Calculated properties

CCSD(T)//ωB97X-D3(BJ) gives gaseous Ru(allyl)Cl(CO) (name: (allyl)(carbonyl)chlororuthenium) (remark: not checked against measurements) a vertical IE of 8.68 eV, an IP_ad of 8.41 eV, a vertical electron affinity of 0.68 eV, an EA_adiab of 1.60 eV and an anion VDE of 2.99 eV.

CCSD(T)//ωB97X-D3(BJ) predicts that gaseous GeCl2(OMe2) (name: dichloro(dimethyl ether)germanium) (remark: not checked against measurements) has a vertical IE of 9.45 eV, an IP_ad of 8.68 eV, an adiabatic electron affinity (AEA) with the anion as a loose complex of fragments of 1.02 eV and an anion vertical detachment energy (anion consists of loosely bound fragments) of 1.90 eV.

PBE0-D3(BJ)//ωB97X-D3(BJ) predicts that gaseous Mg(iPr)2 (name: diisopropylmagnesium) (remark: not checked against measurements) has a vertical IE of 7.24 eV, an IP_ad of 6.82 eV, an EA_adiab of 0.36 eV and an anion VDE of 0.78 eV.

ωB97M-V//ωB97X-D3(BJ) predicts that gaseous BMe3(OMe2) (name: (dimethyl ether)trimethylboron) (remark: not checked against measurements) has a vertical IE of 9.74 eV and an IP_ad of 8.29 eV.

r²SCAN-D4//ωB97X-D3(BJ) gives gaseous Hf(SiH3)(NMe2)3 (name: tris(dimethylamido)(silyl)hafnium) (remark: not checked against measurements) a vertical IE of 7.33 eV and an IP_ad of 7.26 eV.

r²SCAN-D4//ωB97X-D3(BJ) gives gaseous Mg(OiPr)2 (name: diisopropoxomagnesium) (remark: not checked against measurements; this method's vertical and adiabatic electronic energies are in an impossible order, so at least one is poor) a vertical IE of 8.27 eV and an IP_ad of 8.31 eV.

PBE0-D3(BJ)//ωB97X-D3(BJ) predicts that gaseous SbCl2(NEtMe) (name: dichloro(ethylmethylamido)antimony) (remark: not checked against measurements) has a vertical IE of 8.51 eV, an EA_adiab of 1.48 eV and an anion VDE of 2.81 eV.

CCSD(T)//ωB97X-D3(BJ) predicts that gaseous Mo(NtBu)Me (name: (tert-butylimido)(methyl)molybdenum) (remark: not checked against measurements) has a vertical IE of 7.29 eV, an IP_ad of 6.33 eV, a vertical electron affinity of 0.86 eV, an EA_adiab of 0.97 eV and an anion VDE of 0.94 eV.

CCSD(T)//ωB97X-D3(BJ) predicts that gaseous BPhCl2 (name: dichloro(phenyl)borane) (remark: not checked against measurements) has a vertical IE of 9.65 eV, an IP_ad of 9.36 eV, a vertical electron affinity of 0.45 eV, an EA_adiab of 0.71 eV and an anion VDE of 0.81 eV.

ωB97M-V//ωB97X-D3(BJ) predicts that gaseous PtCl2(tmeda) (name: dichloro(tetramethylethylenediamine)platinum) (remark: not checked against measurements) has a vertical IE of 7.81 eV, an IP_ad of 7.71 eV, an adiabatic electron affinity (AEA) with the anion as a loose complex of fragments of 0.60 eV and an anion vertical detachment energy (anion consists of loosely bound fragments) of 3.95 eV.

r²SCAN-D4//ωB97X-D3(BJ) gives gaseous BMe2(CH2Ph) (name: (benzyl)dimethylborane) (remark: this method's mean absolute error is over its lab check's limit) a vertical IE of 8.27 eV.

r²SCAN-D4//ωB97X-D3(BJ) gives gaseous Co(NH2)(iPr-amd) (name: amido(N,N'-diisopropylacetamidinato)cobalt) (remark: not checked against measurements; not a one-electron transition, so may not be a spectrum's first strong band) a vertical IE of 6.86 eV.

PBE0-D3(BJ)//ωB97X-D3(BJ) predicts that gaseous Te(NH2)(NEt2) (name: amido(diethylamido)tellurium) (remark: not checked against measurements) has a vertical IE of 7.76 eV, an EA_adiab of 0.43 eV and an anion VDE of 1.68 eV.

PBE0-D3(BJ)//ωB97X-D3(BJ) gives gaseous Ge(Me-amd)2 (name: bis(N,N'-dimethylacetamidinato)germanium) (remark: not checked against measurements) a vertical IE of 6.93 eV and an IP_ad of 6.21 eV.

r²SCAN-D4//ωB97X-D3(BJ) gives gaseous NbF5(py) (name: pentafluoro(pyridine)niobium) (remark: not checked against measurements) a vertical IE of 10.52 eV, an IP_ad of 10.13 eV, a vertical electron affinity of 1.09 eV, an EA_adiab of 1.14 eV and an anion VDE of 1.69 eV.

PBE0-D3(BJ)//ωB97X-D3(BJ) predicts that gaseous CrCpF (name: (cyclopentadienyl)fluorochromium) (remark: not checked against measurements) has a vertical IE of 7.23 eV, an IP_ad of 6.98 eV, a vertical electron affinity of 0.53 eV, an EA_adiab of 0.90 eV and an anion VDE of 1.50 eV.

ωB97M-V//ωB97X-D3(BJ) gives gaseous SbCl3(NHMe2) (name: trichloro(dimethylamine)antimony) (remark: not checked against measurements) a vertical IE of 9.30 eV, a first adiabatic ionization energy (cation fragmented but still loosely held together) of 8.13 eV, a vertical electron affinity of 0.08 eV, an EA_adiab of 1.57 eV and an anion VDE of 3.52 eV.

r²SCAN-D4//ωB97X-D3(BJ) gives gaseous MnCl3 (name: manganese trichloride) (remark: not checked against measurements; this method's vertical and adiabatic electronic energies are in an impossible order, so at least one is poor) a vertical IE of 10.35 eV and an adiabatic IP (cation undergoes rearrangement) of 10.91 eV.

PBE0-D3(BJ)//ωB97X-D3(BJ) predicts that gaseous PMe2(NEtMe) (name: (ethylmethylamino)dimethylphosphine) (remark: not checked against measurements) has a vertical IE of 7.94 eV and an IP_ad of 6.90 eV.

B2GP-PLYP-D3(BJ)//ωB97X-D3(BJ) gives gaseous TiCl3(hfac) (name: trichloro(hexafluoroacetylacetonato)titanium) (remark: not checked against measurements) a vertical IE of 10.68 eV, an IP_ad of 10.01 eV, a vertical electron affinity of 2.25 eV, an EA_adiab of 2.85 eV and an anion VDE of 3.38 eV.

ωB97M-V//ωB97X-D3(BJ) gives gaseous Co(acac)(C2H4) (name: (acetylacetonato)(ethylene)cobalt) (remark: not checked against measurements) a vertical IE of 7.22 eV, an IP_ad of 6.49 eV, an EA_adiab of 0.21 eV and an anion VDE of 0.37 eV.

r²SCAN-D4//ωB97X-D3(BJ) gives gaseous CoCp(py) (name: (cyclopentadienyl)(pyridine)cobalt) (remark: not checked against measurements) a vertical IE of 5.72 eV, an IP_ad of 5.73 eV, a vertical electron affinity of 0.30 eV, an EA_adiab of 0.66 eV and an anion VDE of 0.66 eV.

PBE0-D3(BJ)//ωB97X-D3(BJ) predicts that gaseous AlMe2(NC4H8) (name: dimethyl(pyrrolidino)aluminium) has a vertical IE of 7.89 eV.

PBE0-D3(BJ)//ωB97X-D3(BJ) predicts that gaseous Ti(NHtBu)(OMe)3 (name: (tert-butylamido)trimethoxotitanium) (remark: not checked against measurements) has a vertical IE of 8.00 eV, an IP_ad of 7.21 eV, an EA_adiab of 0.38 eV and an anion VDE of 1.11 eV.

B2GP-PLYP-D3(BJ)//ωB97X-D3(BJ) gives gaseous MgCpCl (name: chloro(cyclopentadienyl)magnesium) (remark: not checked against measurements) a vertical IE of 9.30 eV, an IP_ad of 8.85 eV, an EA_adiab of 0.28 eV and an anion VDE of 1.13 eV.

r²SCAN-D4//ωB97X-D3(BJ) predicts that gaseous Pd(NH2)(acac) (name: (acetylacetonato)(amido)palladium) (remark: not checked against measurements) has a vertical IE of 7.84 eV, an IP_ad of 7.16 eV, a vertical electron affinity of 0.90 eV, an EA_adiab of 1.35 eV and an anion VDE of 1.93 eV.

PBE0-D3(BJ)//ωB97X-D3(BJ) gives gaseous Pt(MeCp)Me2(NH2) (name: amidodimethyl(methylcyclopentadienyl)platinum) (remark: not checked against measurements) a vertical IE of 7.78 eV, an IP_ad of 6.69 eV, an adiabatic EA (anion rearranges during geometry optimization) of 0.99 eV and a vertical detachment energy (VDE) of the structurally rearranged anion of 2.80 eV.

r²SCAN-D4//ωB97X-D3(BJ) predicts that gaseous Ru(CO)4(py) (name: tetracarbonyl(pyridine)ruthenium) (remark: not checked against measurements) has a vertical IE of 7.53 eV, an IP_ad of 6.67 eV, a vertical electron affinity of 0.69 eV, an adiabatic electron affinity (AEA) with the anion as a loose complex of fragments of 1.33 eV and an anion vertical detachment energy (anion consists of loosely bound fragments) of 2.81 eV.

CCSD(T)//ωB97X-D3(BJ) predicts that gaseous SnMe3(OSiH3) (name: trimethyl(siloxo)tin) (remark: not checked against measurements) has a vertical IE of 9.87 eV and an IP_ad of 9.00 eV.

PBE0-D3(BJ)//ωB97X-D3(BJ) gives gaseous W(CO)5(NMe3) (name: pentacarbonyl(trimethylamine)tungsten) (remark: not checked against measurements) a vertical IE of 7.56 eV, an IP_ad of 7.44 eV, a vertical electron affinity of 0.48 eV, an EA_adiab of 0.89 eV and an anion VDE of 1.26 eV.

CCSD(T)//ωB97X-D3(BJ) predicts that gaseous La(NCO)3 (name: tris(isocyanato)lanthanum) (remark: not checked against measurements) has a vertical IE of 10.63 eV, an IP_ad of 9.77 eV, a vertical electron affinity of 1.56 eV, an EA_adiab of 1.69 eV and an anion VDE of 1.91 eV.

B2GP-PLYP-D3(BJ)//ωB97X-D3(BJ) predicts that gaseous AsH(NEt2)2 (name: bis(diethylamino)arsine) (remark: not checked against measurements) has a vertical IE of 7.59 eV and an IP_ad of 7.08 eV.